Calculated properties

| Compound | Symmetry | Method | Remark | Result |
|---|---|---|---|---|
| GaSrAs | No. 156 | DFT-PBEsol | doubtful | mean electronic relative permittivity 19.25; mean lattice thermal conductivity at 300 K 5.527 W/(m K); lattice thermal conductivity across the c axis at 300 K 5.932 W/(m K); lattice thermal conductivity along the c axis at 300 K 4.718 W/(m K); mean lattice thermal conductivity at 300 K with a single isotope of each element 5.546 W/(m K); long-wavelength refractive index (mean over directions) 4.388 |
| ordered Mg0.25Zn0.75S0.25Te0.75 | No. 25 | DFT-r2SCAN | - | mean electronic relative permittivity 6.604; long-wavelength refractive index (mean over directions) 2.570 |